Calculated properties

* MoTi5N6 [P-62m], keeping the W5MoN6 lattice: r2SCAN mean distance to the nearest neighbour 2.188 Å, mean distance from the Ti site to its 6 nearest neighbours 2.191 Å
* ordered GaTe0.125Se0.875 [P3m1], +1.5% strain along [11-20], no Poisson relaxation: r2SCAN+D3(BJ) mean distance to the nearest neighbour 2.459 Å, shortest distance from Te to its first shell of neighbours 2.594 Å, longest distance from Te to its first shell of neighbours 2.598 Å
* CV2 [P-3m1], +2.4% strain along [11-20], no Poisson relaxation: r2SCAN mean distance to the nearest neighbour 2.014 Å, shortest distance from V to its first shell of neighbours 2.014 Å, longest distance from V to its first shell of neighbours 2.038 Å
* Mg2Cd3Se5 [R-3m], +1.8% shear strain between [1-100] and [11-20]: HSE06 mean distance to the nearest neighbour 2.772 Å, shortest distance from Se to its first shell of neighbours 2.742 Å, longest distance from Se to its first shell of neighbours 2.849 Å
* CoSbS [Pmn21], on the lattice of CoAsS: r2SCAN mean distance to the nearest neighbour 2.228 Å, mean distance from the Sb site to its 4 nearest neighbours 2.396 Å
* Pb2Sn2S2TeSe [Pm], +2.4% strain along [100], no Poisson relaxation: r2SCAN+rVV10 mean distance to the nearest neighbour 2.761 Å, shortest distance from Pb to its first shell of neighbours 2.851 Å, longest distance from Pb to its first shell of neighbours 3.667 Å
* Al5InN4Sb2 [R3], keeping the InAl5N4As2 lattice: r2SCAN mean distance to the nearest neighbour 1.962 Å, mean distance from the Sb site to its 4 nearest neighbours 2.507 Å
* LiMgP [F-43m], on the lattice of LiMgAs: r2SCAN mean distance to the nearest neighbour 2.666 Å, mean distance from the P site to its 8 nearest neighbours 2.666 Å
* Cd2SrRb2S4 [C2/m], (001)-plane biaxial strain: +2%, cell clamped out of plane: r2SCAN mean distance to the nearest neighbour 2.800 Å, shortest distance from Rb to its first shell of neighbours 3.529 Å, longest distance from Rb to its first shell of neighbours 4.352 Å
* AuK2Cs3Sb2 [R-3m], (0001)-plane biaxial strain: +2.4%, cell clamped out of plane: r2SCAN mean distance to the nearest neighbour 3.343 Å, shortest distance from K to its first shell of neighbours 3.603 Å, longest distance from K to its first shell of neighbours 3.946 Å
* ordered Ta0.5Nb0.5Co3 [Fm-3m], (110)-plane biaxial strain: +3%, cell clamped out of plane: r2SCAN mean distance to the nearest neighbour 2.546 Å, shortest distance from Nb to its first shell of neighbours 2.546 Å, longest distance from Nb to its first shell of neighbours 2.623 Å
* 4H-SiC, applied [0001]–[1-100] shear of +1.5%: HSE06 mean distance to the nearest neighbour 1.877 Å, shortest distance from C to its first shell of neighbours 1.875 Å, longest distance from C to its first shell of neighbours 1.891 Å
* MgTeO4 [I-4], keeping the MgSeO4 lattice: HSE06 mean distance to the nearest neighbour 1.818 Å, mean distance from the Te site to its 4 nearest neighbours 1.797 Å
* Y2NiSi [Amm2], on the lattice of Y2IrSi: r2SCAN mean distance to the nearest neighbour 2.691 Å, mean distance from the Ni site to its 2 nearest neighbours 2.397 Å
* InAl2Y6Mg3 [Immm], applied [010]–[001] shear of +3%: r2SCAN mean distance to the nearest neighbour 3.148 Å, shortest distance from Mg to its first shell of neighbours 3.142 Å, longest distance from Mg to its first shell of neighbours 3.278 Å
* BaCaAuAs [F-43m], on the lattice of BaCaAuSb: r2SCAN mean distance to the nearest neighbour 3.429 Å, mean distance from the As site to its 8 nearest neighbours 3.429 Å
* CdZn3Se3Te [Pmm2], +2.4% uniaxial strain along [010], other dimensions held: HSE06 mean distance to the nearest neighbour 2.549 Å, shortest distance from Cd to its first shell of neighbours 2.659 Å, longest distance from Cd to its first shell of neighbours 2.671 Å
* MgP2O6 [C2/m], keeping the MgAs2O6 lattice: r2SCAN mean distance to the nearest neighbour 1.592 Å, mean distance from the P site to its 5 nearest neighbours 1.696 Å
* Sn2CdSe2Te [P3m1], (0001)-plane biaxial strain: +3%, cell clamped out of plane: r2SCAN mean distance to the nearest neighbour 2.945 Å, shortest distance from Sn to its first shell of neighbours 2.945 Å, longest distance from Sn to its first shell of neighbours 3.250 Å
* BeO [P4_2/mnm], (001)-plane biaxial strain: +2.4%, cell clamped out of plane: r2SCAN mean distance to the nearest neighbour 1.632 Å, shortest distance from O to its first shell of neighbours 1.632 Å, longest distance from O to its first shell of neighbours 1.706 Å
* L21 AlCo2Nb, applied [001]–[110] shear of +4.5%: r2SCAN mean distance to the nearest neighbour 2.512 Å, shortest distance from Al to its first shell of neighbours 2.508 Å, longest distance from Al to its first shell of neighbours 2.632 Å
* Al3CuLa [I4mm], keeping the LaAuAl3 lattice: r2SCAN mean distance to the nearest neighbour 2.655 Å, mean distance from the Cu site to its 5 nearest neighbours 2.513 Å
* Al2RuGa3 [R-3m], on the lattice of Mg2RuGa3: PBEsol mean distance to the nearest neighbour 2.678 Å, mean distance from the Al site to its 16 nearest neighbours 3.066 Å
* ordered Al0.5Sc0.5N [C2/m], (100)-plane biaxial strain: +3%, cell clamped out of plane: r2SCAN mean distance to the nearest neighbour 2.129 Å, shortest distance from Al to its first shell of neighbours 2.067 Å, longest distance from Al to its first shell of neighbours 2.335 Å